Calculated properties

Compound, Symmetry, System, Functional, Remark, Result
orthorhombic Al3NiPt2TiHf2, Amm2, -, PET-OMat-S (machine-learned potential), doubtful: the cell and its end members may not have kept one structure, "E_mix (ref. Hf3Pt2NiAl3 and Ti3Pt2NiAl3, both P-62m) 8.079 meV per atom"
cubic AlCuAuMn, F-43m, -, DFT (PBEsol), -, largest single-site spin moment (m_max) 3.522 Bohr magnetons; MCA energy (positive for easy-axis anisotropy) 0.000 meV per atom; uniaxial magnetocrystalline anisotropy constant K_u (positive for easy axis) 0.000 MJ/m³; orbital magnetic moment μ_L of the most magnetic species 0.009 Bohr magnetons
Cu2GeO3, Cc, "(010) surface, 15.9 Å film", DFT (PBEsol), -, electron affinity 5.71 eV
NbTi2Ge6, -, "(001) thin film, approximately 14 Å in thickness, {0001}-oriented in the parent hexagonal frame, hafnium in place of the outermost titanium", DFT (PBEsol), -, mean nearest-neighbor separation 2.674 Å; thickness d from the bottommost to the topmost atom 11.44 Å; substituent–host NN distance in the slab 2.710 Å
monoclinic Cu3Pt2Ag3, C2/m, -, DFT (PBEsol), -, volume 14.4 Å³ per atom
rhombohedral dibismuth tritelluride, -, "scandium substituting for bismuth, site fraction 1/14", DFT (PBEsol), doubtful: it includes the strain energy of another functional's geometry, substitution energy -2.73 eV
rhombohedral AlCoMo3Nb3, R3, "gold substituting for cobalt, site fraction 1/4", r2SCAN meta-GGA, -, lattice parameter a 7.128 Å; length of lattice vector c 8.720 Å; average nearest-neighbor distance at the 12-coordinate dopant site 2.875 Å; ΔV_atom/V_atom 1.211 %
cubic Ti4CO3, Pm-3m, -, r2SCAN meta-GGA, -, calculated density 5.322 g/cm³; mean nearest-neighbor separation 2.141 Å; lattice parameter a 4.281 Å; average distance d_avg from C to the 6 nearest atoms 2.141 Å; average distance d_avg from O to the 6 nearest atoms 2.141 Å